Simulation summary

[r²SCAN with HSE06 band edges] alpha-quartz silicon(IV) oxide, Gd_Si (remark: this method missed its lab check): lowest stable charge = -1 e
[hybrid DFT (HSE06)] hexagonal cadmium(II) sulfide, As_S (remark: a further charge may be stable; not checked against measurements): lowest stable charge = -1 e